compound & symmetry & system & theory & result \\
\hline
YI$_{3}$ (yttrium iodide) & - & Hf substituting for Y ($\mathrm{Hf_{Y}}$) in a sheet, 1 out of 8 & r²SCAN & electron affinity (EA) 3.66 eV \\
tetragonal CaYRh$_{2}$ & P4/mmm & - & GGA-PBEsol & lowest optical-branch frequency at the BZ center (negative for an imaginary mode) 113.3 1/cm \\